GGA-PBEsol predicts that GdKSSe (P2/m) (remark: without LO-TO splitting) has a highest phonon wavenumber at q = 0 (without LO–TO splitting) of 236 1/cm.
MACE-MPA-0 (machine-learned potential) gives Mn2NiGa3 (P4/mmm) a lowest q = 0 optical phonon frequency ν<sub>opt</sub> (minus sign if imaginary) of 86.34 1/cm.
PET-OMat-S (machine-learned potential) gives IrTiV<sub>3</sub>Zr (R3m) an E<sub>f</sub> of -0.4 eV per atom.
GGA-PBEsol predicts that CuAl3As2S2 (P-4m2) has a harmonic mean of the directional hole effective masses of 0.435 m₀, a Voigt–Reuss–Hill shear modulus of 36.17 GPa, a Hill Young's modulus E<sub>H</sub> of 94.30 GPa, an elastic constant C<sub>11</sub> of 143.9 GPa and an elastic constant C<sub>12</sub> of 36.67 GPa.
PBEsol+SOC predicts that CuPt<sub>6</sub>Zr (P4/mmm) (pressure: 8 GPa) has a DOS within ~0.2 eV of E<sub>F</sub> of 0.840 states/eV per atom.
MVS predicts that ordered NpOI<sub>0.25</sub>Br<sub>0.75</sub> (I4mm) has a largest single-site spin moment (m<sub>max</sub>) of 3.918 Bohr magnetons.
r²SCAN predicts that AlLu<sub>2</sub>O<sub>7</sub>Ta (Cmcm) has a harmonic mean of the directional hole effective masses of 1.685 m₀.
LDA predicts that ZrSb2O6F2 (P-3m1) has a theoretical min. direct gap of 2.101 eV.
PBEsol+DMFT predicts that CoMo<sub>5</sub>Ta<sub>2</sub> (Pmmm) has a maximum dynamically screened moment of a d shell in the paramagnetic state of 0.921 Bohr magnetons, a largest unscreened (instantaneous) d-shell local moment of 1.778 Bohr magnetons and a quasiparticle mass renormalization of 1.960.
r²SCAN predicts that CMgN<sub>2</sub> (R-3m) (uniaxial strain ε = -1% along [0001]) has a V/N of 11 Å³/atom.
MACE-MPA-0 (machine-learned potential) gives CdSTe<sub>2</sub>Zn<sub>2</sub> (C222) (-1% (001) biaxial strain) a V/N of 25 Å³/atom.
optB86b-vdW predicts that trigonal MgPbSrH6 (P3m1) has a theoretical min. direct gap of 2.240 eV.
v2-sregTM predicts that Ca<sub>8</sub>Ni<sub>3</sub>Pt (Pm) has a DOS within ~0.4 eV of E<sub>F</sub> of 0.765 states/eV per atom.
HSE06+D3 predicts that CISb (Pmmn) has a crystallographic density D<sub>x</sub> of 3.398 g cm⁻³, a mean nearest-neighbour (NN) spacing of 1.898 Å, an a of 4.705 Å, a lattice constant b of 6.851 Å, a unit cell dimension c of 7.902 Å and an average Sb-site bond length (first coordination sphere) of 1.856 Å.
GGA-PBEsol predicts that N<sub>3</sub>NbTaV (P3m1) (+1.5% (0001) biaxial strain) has a theoretical E<sub>g</sub> of 0.0 eV.
r²SCAN predicts that AlCo<sub>3</sub>IrTi<sub>3</sub> (C222<sub>1</sub>) has a DOS within ~0.4 eV of E<sub>F</sub> of 0.425 states/eV per atom, a spin polarization near the Fermi level of 83.04 % and a largest single-site spin moment (m<sub>max</sub>) of 1.382 Bohr magnetons.